Calculated properties

DD-PBE0 on HSE06 geometries gives a titanium-for-gallium substitution in wurtzite GaN (charge 0, spin 1/2, about Cs symmetry, nucleus: Ga with 4 N at 1.94 to 1.95 Å, 3.2 Å from the atom with the most spin, mean of 2 alike) (remark: the isotropic part lacks core polarization) an isotropic hyperfine parameter a(⁶⁹Ga) of 57.4 MHz and an anisotropic part (A∥ − a_iso)/2 of the ⁶⁹Ga hyperfine interaction of 2.11 MHz.
HSE gives Tc on Ga's site in InGaZnO4 (space group P2/m) (Ga and Zn ordered in rows, charge +2, spin 1, about Cs symmetry, nucleus: Ga with 4 O at 1.85 to 1.90 Å, 3.26 Å from the atom with the most spin) (remark: the isotropic part lacks core polarization) an isotropic hyperfine parameter a(⁶⁹Ga) of 22.7 MHz and an anisotropic part (A∥ − a_iso)/2 of the ⁶⁹Ga hyperfine interaction of 1.49 MHz.
r2SCAN on HSE06 geometries predicts that interstitial N in β-Ga2O3 (space group C2/m) (charge +2, spin 1/2, about C1 symmetry, nucleus: Ga with 3 O at 1.79 to 1.82 Å and 1 N at 1.98 Å, 1.98 Å from the atom with the most spin) (remark: the isotropic part lacks core polarization; in a test radical the isotropic part was over 25% off the all-electron value) has an isotropic hyperfine parameter a(⁶⁹Ga) of -44.0 MHz and an anisotropic part (A∥ − a_iso)/2 of the ⁶⁹Ga hyperfine interaction of -3.04 MHz.